[PBE0-D3(BJ)//ωB97X-D3(BJ)] gas-phase electron-impact dissociative ionization e + Ta(O)H2 → TaH2⁺ + O + 2e (remark: not checked against measurements): reaction threshold energy from thermochemistry at 0 K = 15.75 eV
[DFT-r2SCAN] amorphous In-Zn-O with In:Zn = 1:1, O atom (neighbours Zn at 1.93 Å (which has 4 O), In at 2.08 Å (5 O), Zn at 2.12 Å (4 O), In at 2.24 Å (6 O); 2.93 Å from the defect) at an O vacancy (charge +2; the missing O was bonded to 1 In and 3 Zn; nearest metals Zn at 2.3 Å, Zn at 2.3 Å, Zn at 2.5 Å, In at 2.5 Å and Zn at 3.0 Å) (remark: not checked against measurements; a learned potential made the glass; without the cell's charged background, about 0.2 eV higher per unit of positive charge; with the core hole its sign may differ): O 1s binding energy shift without final-state effects, relative to the O average in the defect-free film = 0.21 eV, ΔEB(O 1s, initial state) with respect to the same site in the defect-free cell = 0.99 eV
[DFT-r2SCAN] indium gallium zinc oxide (R3m), Ce_{In} (remark: this charge state isn't settled): nearest-neighbor Ce-O distance (charge state 0) = 2.32 Å, off-centre displacement of the Ce atom at charge 0 = 0.05 Å
[a collision-limit estimate on PBE0-D3(BJ)] gas-phase reaction TiF4(NCMe) → TiF4 + MeCN, NCMe: acetonitrile (remark: not checked against measurements; at the collision or kT/h limit): upper-limit estimate of log10(k∞ / s⁻¹) at T = 400 °C = 13.1
[PBE0-D3(BJ)//ωB97X-D3(BJ)] gaseous ScCl2(OMe), name: dichloro(methoxo)scandium (remark: not checked against measurements): vertical ionization energy = 10.37 eV, ionization energy (adiabatic) = 9.91 eV, electron affinity (vertical) = 1.02 eV, adiabatic electron affinity (EA_a) = 1.23 eV, vertical detachment energy of the anion = 1.48 eV
[DFT-HSE06] cobalt atom replacing platinum in a free-standing 1T-PtS2 monolayer: charge state with the lowest formation energy at midgap EF = -1 e, highest stable charge state = 0.00 e, lowest stable charge state = -1 e
[DFT-r2SCAN] cobalt monosilicide (P213), oxygen trapped by the cobalt vacancy, O next to 2 Si and 1 Co: shortest oxygen-silicon distance = 1.72 Å, shortest oxygen-cobalt distance = 1.94 Å, distance from O to the nearest ideal Co lattice site (vacant) = 1.14 Å
[PBEsol (partly with r2SCAN force constants)] zinc-blende gallium arsenide (F-43m): phonon f_max = 8.51 THz, orientation-averaged slow shear wave velocity = 2.64 km s⁻¹, fast S-wave velocity VS1 averaged over propagation directions = 3.01 km s⁻¹, angle-averaged longitudinal acoustic (LA) velocity = 4.92 km s⁻¹
[LAK on r2SCAN geometries] amorphous indium gallium zinc oxide with an atomic ratio of In:Ga:Zn = 1:3:2, Zn atom (neighbours O at 1.90, 1.91, 2.05 and 2.11 Å; nearest metal Ga at 2.69 Å; 1.44 Å from the defect) at an O vacancy (charge +1; the missing O was bonded to 2 Ga and 2 Zn; nearest metals Zn at 1.4 Å, Ga at 1.8 Å, Zn at 2.3 Å, Ga at 2.3 Å and Ga at 3.4 Å) (remark: a learned potential made the glass; this form is never the stable one in HSE06): s-projected atomic spin population (PAW sphere) = 0.012 electrons, on-site p spin magnetisation within the PAW radius = 0.024 electrons, local d spin magnetization in the PAW sphere = 0.028 electrons
[DFT-HSE06] H_i in a-Ga-Zn-O (Ga:Zn = 1:5), mean over samples, Fermi level at the conduction band minimum, against ½H2 (remark: a learned potential made the glass; not checked against measurements): formation energy of the most favorable site in the +1 charge state = -0.84 eV, formation energy at the most stable site in charge state -1 (hydride only at charge -1) = 0.27 eV
[B3LYP-D4/C-PCM] the second transition state in the aqueous cleavage of the Si-N bond of Si(NHSiH3)3-NH2 (a cluster model of silicon nitride) by water (helped by NH4⁺), 3 further explicit waters, etchant at 1 mol/L, associative path; at this point: Si-N breaks: Si–N_LG distance (LG: leaving group) = 2.482 Å, imaginary frequency (absolute value) = 107 cm-1
[transition-state theory on r2SCAN+rVV10] bare W(110) surface, reaction SiH(NMe2)3 → Si(NMe2)3* + H* (SiH(NMe2)3 = tris(dimethylamino)silane) at a full inhibitor layer of (dimethylamino)trimethylsilane (bound by SiMe3(NMe2) → SiC5H14N* + ½ H2; 2.0 per nm²), less one molecule per cell,, 1.48 nm² cell, gas at 10 Pa (remark: not checked against measurements; from a constrained structure, not a true saddle; with estimated vibrations): lg(k_rev/s⁻¹), T = 250 °C = 8.5, log10 of the reactive sticking coefficient at 250 °C = 0.0